Compound & Space group & System & Method & Remark & Result \\
\hline
Sc2InS & R-3m & (11-20) surface, 7.1 Å film & HISS & - & density of states within about 0.2 eV of the Fermi energy 0.495 states/eV per atom \\
CrBaSeO$_{6}$ & C2 & neutral native barium interstitial, 27-site supercell & TASK & - & calculated largest eigenvalue gap in the neighborhood of the Fermi level 1.626 eV; calculated gap between the highest occupied and lowest unoccupied levels 0.000 eV \\
AlCuCa & I4/mmm & neutral native aluminum interstitial, 30-atom host supercell, chemical potentials taken from the elemental phases & LDA & doubtful: it includes the strain energy of another functional's geometry & E$_{f}$ 0.52 eV \\
ZnCd$_{5}$S$_{5}$Te & P3m1 & neutral native zinc interstitial, 36-atom host supercell, chemical potentials taken from the elemental phases & r2SCAN & - & E$_{f}$ 1.70 eV \\
ordered Mg$_{0.4}$Zn$_{0.6}$S & Imm2 & neutral native sulfur interstitial, 30-atom host supercell, chemical potentials taken from the elemental phases & MACE-MPA-0 (machine-learned potential) & - & E$_{f}$ 1.55 eV \\
ordered Al$_{1.5}$Ga$_{0.5}$S$_{3}$ & Cm & - & r2SCAN & - & mean atomic volume 24.0 A^3/atom \\
Zn$_{5}$HgTe$_{6}$ & P-4m2 & neutral vacancy on the tellurium sublattice (site 2 of 3), 24-atom host supercell, chemical potentials taken from the elemental phases & HSE06 & doubtful: it includes the strain energy of another functional's geometry & E$_{f}$ 2.96 eV \\
Co$_{2}$TiP$_{2}$(11-20) slab & P-3m1 & thickness t = 3.6 Å & PET-OMat-S (machine-learned potential) & - & surface energy per unit area 1.77 J/m2 \\
Mo$_{3}$S$_{2}$Se$_{4}$ & Cm & freestanding sheet, 1-layer slab & LDA & doubtful & conduction band minimum below the vacuum level 4.06 eV \\
Nb$_{5}$Ti & C2/m & zirconium-for-titanium substitution, on 1 of 4 sublattice sites & r2SCAN & - & density of states within about 0.4 eV of the Fermi energy 1.395 states/eV per atom \\
Ca$_{5}$N$_{2}$Se$_{2}$ & C2/m & - & HSE06 & - & mean atomic volume 21.9 A^3/atom \\
In$_{2}$ZnAg$_{4}$ & C2/m & - & PBEsol & - & density of states within about 0.2 eV of the Fermi energy 0.292 states/eV per atom \\
AlB2-type TiB2 & P6/mmm & Ge substituting for Ti, 1 in 8 & HSE06 & - & density of states within about 0.4 eV of the Fermi energy 0.177 states/eV per atom \\
ordered Mg$_{0.625}$Cd$_{0.375}$S & P-4 & copper-for-cadmium substitution (site 1 of 2), on 1 of 6 sublattice sites & r2SCAN & - & unit-cell parameter a 5.693 Å; unit-cell parameter c 11.42 Å; mean dopant–neighbour distance over the 4 closest atoms 2.334 Å; per-atom volume change ΔV/V$_{0}$ -2.016 % \\
InAu$_{2}$ & I4/mmm & palladium-for-gold substitution, on 1 of 18 sublattice sites & r2SCAN & - & unit-cell parameter a 3.695 Å; unit-cell parameter c 8.445 Å; mean dopant–neighbour distance over the 10 closest atoms 2.905 Å; per-atom volume change ΔV/V$_{0}$ -1.160 % \\
Al$_{4}$Ni$_{3}$Ru$_{3}$Nb$_{2}$ & P1 & neutral ruthenium-on-nickel antisite (site 2 of 3), 36-site supercell & HSE06 & - & density of states within about 0.4 eV of the Fermi energy 0.331 states/eV per atom \\
ordered Mg$_{0.5}$Zn$_{1.5}$SiO$_{4}$ & Imm2 & neutral vacancy on the zinc sublattice (4-fold site), 28-site supercell & DD-r2SCANH & - & calculated largest eigenvalue gap in the neighborhood of the Fermi level 3.541 eV; calculated gap between the highest occupied and lowest unoccupied levels 0.000 eV; total spin moment per cell 2 μB; largest atomic spin magnetic moment 0.441 μB \\
In$_{5}$Au$_{3}$Sb(100) slab & Imm2 & thickness t = 9.3 Å & r2SCAN & - & calculated electronic band gap 0.00 eV \\
SnPd$_{2}$Ti(100) slab & I4/mmm & thickness t = 6.4 Å & HSE06 & doubtful: it includes the strain energy of another functional's geometry & surface energy per unit area 1.62 J/m2 \\
ordered In$_{0.6}$Ga$_{0.4}$As$_{0.8}$Sb$_{0.2}$(11-20) slab & R3m & thickness t = 6.4 Å & HSE06 & - & calculated electronic band gap 0.93 eV \\
Pd3Te2 & Cmcm & (110) surface, 14.8 Å film & LDA & - & density of states within about 0.2 eV of the Fermi energy 0.592 states/eV per atom \\
Ni$_{2}$PdB(001) slab & Cmcm & thickness t = 13.3 Å & MACE-MPA-0 (machine-learned potential) & - & surface energy per unit area 2.11 J/m2 \\
Al$_{2}$CuNi & P4/mmm & - & PBEsol & - & mean atomic volume 12.3 A^3/atom \\
CdCu$_{2}$SiS$_{3}$Se(010) slab & Cm & thickness t = 3.9 Å & HISS & - & ionization energy 6.66 eV \\
Cu$_{3}$CoSc$_{4}$ & P4/mmm & - & PBEsol & - & density of states within about 0.2 eV of the Fermi energy 0.744 states/eV per atom; spin polarisation in the vicinity of the Fermi level -0.41 %; Hill-averaged shear modulus G$_{H}$ 44.67 GPa; Hill Young's modulus E$_{H}$ 117.2 GPa; elastic modulus C$_{11}$ 155.0 GPa; elastic modulus C$_{12}$ 75.94 GPa \\
Pt$_{2}$SnTaSe$_{8}$ & Pm & neutral native tantalum interstitial, 24-atom host supercell, chemical potentials taken from the elemental phases & rev-vdW-DF2 & - & E$_{f}$ 0.49 eV \\
Nb3Mo2Co & P4/mmm & - & SevenNet-0 (machine-learned potential) & - & mean atomic volume 16.2 A^3/atom \\
ZnBeS$_{2}$ & - & (010) slab, approximately 12 Å in thickness, {10-10}-oriented in the parent hexagonal frame, tellurium in place of the outermost sulfur & PBEsol & - & ionization energy 4.33 eV \\
ZnPt$_{2}$Rh & Cmmm & neutral zinc-on-platinum antisite, 32-atom host supercell, chemical potentials taken from the elemental phases & WC & doubtful: it includes the strain energy of another functional's geometry & E$_{f}$ -0.12 eV \\
Pb3O4 & Pbam & Br substituting for Pb (site 2 of 2), 1 in 12 & PET-OMat-S (machine-learned potential) & - & substitution energy E$_{sub}$ 3.15 eV \\
BaKSb(110) slab & F-43m & thickness t = 17.3 Å & LAK & - & ionization energy 3.18 eV \\
Sn$_{2}$Au$_{3}$Sr & C2/m & - & PET-MAD-S 1.6 (machine-learned potential) & - & mean atomic volume 23.3 A^3/atom \\